Calculated properties

At the LAK with a full core hole on r2SCAN geometries level, an O atom (neighbours Ga at 1.90 Å (which has 4 O), In at 2.13 Å (5 O), In at 2.14 Å (5 O); 2.67 Å from the defect) at an O vacancy (charge 0; the missing O was bonded to 1 In, 1 Ga and 1 Zn; nearest metals In at 1.8 Å, Zn at 1.9 Å, Ga at 2.3 Å, In at 2.9 Å and In at 3.5 Å) in amorphous InGaZnO4 (1 eV broadening, energy scale calibrated to ZnO's measured peak) (remark: such values missed their lab check; a learned potential made the glass) shows a rising-edge energy at 0.25 Mb in the O K-edge absorption spectrum of 531.47 eV, a centroid energy of the O K-edge absorption spectrum between 528 and 548 eV of 538.53 eV, an energy of the 1st of 3 peaks in the oxygen K-edge X-ray absorption spectrum of 532.7 eV, an O K-edge XAS peak position (peak 2 of 3) of 536.5 eV and an O K-edge absorption peak energy (3rd of 3 peaks) of 542.9 eV.